[r2SCAN meta-GGA] Ca2Cu4Si3P in P4mm: small-sphere absorption in water over the 400–700 nm range = 15 μm²/μm³, small-sphere absorption in water over the 700–1350 nm range = 11 μm²/μm³